bond scission of adsorbed CH₃CH(CH₃)CH₂C(CH₃)CH₃ that gives CH₃CH(CH₃)CHC(CH₃)CH₃* and H* on ruthenium (101̄5); harmonic transition-state theory on r2SCAN+rVV10//rev-vdW-DF2 (remark: the same calculation in rev-vdW-DF2 missed its lab check on barriers); log10 of the forward rate constant in s⁻¹ (200 °C) 12.9; log10 of the forward rate constant in s⁻¹ (300 °C) 13.1; log10 of the forward rate constant in s⁻¹ (400 °C) 13.1; log10 of the backward rate constant in s⁻¹ (300 °C, per site at unit coverages) 5.6